orthorhombic AlGaN2(100) [wurtzite (11-20)] on a hexagonal ZnO(11-20) substrate, fit 2 | r2SCAN+rVV10 | interfacial work of separation 4.00 J/m^2 | closest atomic contact across the interface 1.83 Å | dipole potential step across the interface 0.0963 eV
orthorhombic MoP2(111) on a cubic ZnSe(110) substrate | r2SCAN+rVV10 (remark: this method failed a lab check: work of separation) | interfacial work of separation 0.911 J/m^2